orthorhombic PdScP (Pnma)
functional: r²SCAN
modulus of elasticity in shear: 75 GPa
Young's modulus: 193 GPa

orthorhombic NiLuGe2 (Immm)
functional: r²SCAN
modulus of elasticity in shear: 60.6 GPa
Young's modulus: 155 GPa

BaHgPb (P-3m1)
functional: r²SCAN
modulus of elasticity in shear: 13 GPa
Young's modulus: 35 GPa

monoclinic BiRhSb (P2_1/c)
functional: r²SCAN
modulus of elasticity in shear: 55 GPa
Young's modulus: 140 GPa

tetragonal Pd2ScSi2 (I4/mmm)
functional: r²SCAN
modulus of elasticity in shear: 46.2 GPa
Young's modulus: 125 GPa

monoclinic Cd3As2O8 (C2)
functional: r²SCAN
modulus of elasticity in shear: 31 GPa
Young's modulus: 84 GPa

orthorhombic Mo2BC (Cmcm)
functional: r²SCAN
modulus of elasticity in shear: 196 GPa
Young's modulus: 491 GPa
expt.: Young's modulus = 460 GPa (orthorhombic)

hexagonal GaInMg2O5 (P6_3mc)
functional: r²SCAN
modulus of elasticity in shear: 61 GPa
Young's modulus: 162 GPa

CsCl-type RhY
functional: r²SCAN
modulus of elasticity in shear: 36 GPa
Young's modulus: 99 GPa

hexagonal Al3Ni2Y (P6/mmm)
functional: r²SCAN
modulus of elasticity in shear: 84 GPa
Young's modulus: 206 GPa

sulvanite VCu3S4
functional: r²SCAN
modulus of elasticity in shear: 28 GPa
Young's modulus: 70 GPa

inverse perovskite PbEu3O
functional: r²SCAN
modulus of elasticity in shear: 38.6 GPa
Young's modulus: 93 GPa

hexagonal SnZnSr (P6_3/mmc)
functional: r²SCAN
modulus of elasticity in shear: 31 GPa
Young's modulus: 76 GPa

orthorhombic PbKPS4 (Pnma)
functional: r²SCAN+rVV10
modulus of elasticity in shear: 7 GPa
Young's modulus: 18 GPa

hexagonal WNiN2 (P-6m2)
functional: GGA-PBE
modulus of elasticity in shear: 71 GPa
Young's modulus: 195 GPa

tetragonal SnTiLu (I4/mmm), spin-restricted
functional: r²SCAN
modulus of elasticity in shear: 43 GPa
Young's modulus: 109 GPa

cubic NbScF6 (Fm-3m)
functional: r²SCAN
modulus of elasticity in shear: 33 GPa
Young's modulus: 89 GPa

orthorhombic CoMoSi (Pnma)
functional: r²SCAN
modulus of elasticity in shear: 120 GPa
Young's modulus: 310 GPa

trigonal Tl2Rh3Sc (P-3m1)
functional: r²SCAN
modulus of elasticity in shear: 35.7 GPa
Young's modulus: 100 GPa

orthorhombic PtZrGe (Pnma)
functional: GGA-PBE
modulus of elasticity in shear: 82 GPa
Young's modulus: 211 GPa

LiLu2Os3 (P63/mmc), no spin
functional: r²SCAN
modulus of elasticity in shear: 45 GPa
Young's modulus: 123 GPa

monoclinic AlInTe3 (Cm)
functional: r²SCAN
modulus of elasticity in shear: 8 GPa
Young's modulus: 21 GPa

hexagonal TiFeN2 (P6_3/mmc)
functional: r²SCAN
modulus of elasticity in shear: 109 GPa
Young's modulus: 285 GPa

orthorhombic Os4PrSi2 (Cmmm)
functional: GGA-PBE
modulus of elasticity in shear: 138.7 GPa
Young's modulus: 342 GPa

tetragonal Ni2B (I4/mcm)
functional: r²SCAN
modulus of elasticity in shear: 113.7 GPa
Young's modulus: 300 GPa

AuCu3-type Pd3Lu
functional: GGA-PBE
modulus of elasticity in shear: 52 GPa
Young's modulus: 138 GPa

Ta4CoNi (I422)
functional: r²SCAN
modulus of elasticity in shear: 78.7 GPa
Young's modulus: 212 GPa

orthorhombic AuCOCl (Cmcm)
functional: r²SCAN+rVV10
modulus of elasticity in shear: 7 GPa
Young's modulus: 17 GPa

orthorhombic ReWB (Fmmm)
functional: r²SCAN
modulus of elasticity in shear: 174 GPa
Young's modulus: 452 GPa

orthorhombic PdF4 (Pna2_1)
functional: r²SCAN
modulus of elasticity in shear: 22.3 GPa
Young's modulus: 56 GPa

orthorhombic Ga4LuYb (Pmmn)
functional: r²SCAN
modulus of elasticity in shear: 45 GPa
Young's modulus: 111 GPa

Zr2TiO3 (P-62m)
functional: r²SCAN+U
modulus of elasticity in shear: 127 GPa
Young's modulus: 318 GPa